Calculated properties

DFT-r2SCAN predicts that tetragonal Co2 Fe1 Pt1 (No. 139) has a R at λ = 450 nm of 61 %, a R at λ = 550 nm of 64 %, a R at λ = 633 nm of 66 % and a R at λ = 650 nm of 66 %.
DFT-r2SCAN predicts that tetragonal Fe1 Ga2 Pd1 (No. 123) has a volume per atom of 13.4 Å³/atom.
r²SCAN+U predicts that triclinic Cr1 H2 Li1 O10 P2 V1 (No. 1) has an electron density-of-states effective mass of 5.9 m0, an effective conduction band density of states (300 K) of 3.6e+20 per cm³, an energy separation to the next conduction band of the same spin of 0.17 eV, an absolute energy difference between the majority- and minority-spin conduction band edges of 0.84 eV, an effective mass (holes) of 4.2 m0 and a m*_DOS,h of 4.3 m0.
DFT-r2SCAN predicts that monoclinic Pt2 Zn3 (No. 12) has an optical dielectric constant (real part, 633 nm) of -3.8 and an ε″(633 nm) of 13.
DFT-r2SCAN gives orthorhombic Ag6 Bi1 In1 (No. 25) a mean Ag Bader volume of 18.7 Å3, a mean In Bader volume of 19.3 Å3 and a mean Bi Bader volume of 24.3 Å3.
r²SCAN+rVV10 gives orthorhombic Ba3 O1 Si1 (No. 74) an electric field gradient (EFG) V_zz at silicon nuclei of 0.24 ×10²¹ V/m², a (V_xx − V_yy)/V_zz at the Si site of 0.29, an electric field gradient (EFG) V_zz at oxygen nuclei of 0.71 ×10²¹ V/m², a (V_xx − V_yy)/V_zz at the O site of 0.46, a magnitude of e²qQ/h at the O site of 0.438 MHz and a highest NQR transition frequency for O of 0.126 MHz.
r²SCAN+rVV10 shifted to the HSE06 gap gives tetragonal Br4 Cs1 K1 Pb1 (No. 107) an index of refraction at 589 nm for light polarized perpendicular to the c-axis of 2.03 and a n_c(589 nm) of 1.91.
DFT-r2SCAN gives Fe2Ni3Pd2 (C2/m) a bulk modulus B_0 of 189 GPa.